First-principles data

Task: estimate the PBEsol result for neutral V_Al (site 2 of 4) in monoclinic ordered Sr0.75Ca0.25Al2 in Cm (cell size N_atoms = 36).
Answer: DOS near E_F (about ±0.4 eV) 0.509 states/eV per atom

Q: What does PBEsol give for the (001) surface of LaPdIn2 in Cmcm (11.2 Å film)?
A: The work function is 3.90 eV.

Q: What does PBEsol give for neutral Rh_Al in hexagonal Hf3RhCoCuAl3 in P-6 (cell size N_atoms = 27)?
A: The DOS near E_F (about ±0.4 eV) is 0.520 states/eV per atom.

Q: What does HISS give for Sn_Nb (next to 7 Mo and 1 Nb) in cubic Nb9Mo7 in Pm-3m (on 1 of 18 sublattice sites)?
A: The DOS near E_F (about ±0.4 eV) is 0.620 states/eV per atom.

Task: estimate the SOGGA result for trigonal Fe6Co5Ni (10-10) in P-3m1 (d_slab = 10.3 Å).
Answer: work function 4.31 eV

Q: What does PBEsol give for tetragonal SrRhGa3 in I4mm?
A: The elastic modulus C33 is 123.7 GPa, the elastic modulus C44 is 34.16 GPa, the Poisson's ratio (Hill) is 0.325, the polycrystalline longitudinal sound velocity is 4.110 km s⁻¹, the aggregate shear-wave velocity V_S is 2.094 km s⁻¹ and the θ_D from elastic constants is 258.3 K.

Task: estimate the r2SCAN+rVV10 result for a neutral Ru vacancy in Sc3RuAg2 in P4/mmm (24-atom cell, from the pure elements).
Answer: formation energy E_f 2.26 eV

Q: What does r2SCAN+SOC give for Au substituting for Rh in Rh4GaAl3 in P4/mmm (1 in 16) (remark: doubtful: it includes the strain energy of another functional's geometry)?
A: The substitution energy E_sub is 2.37 eV.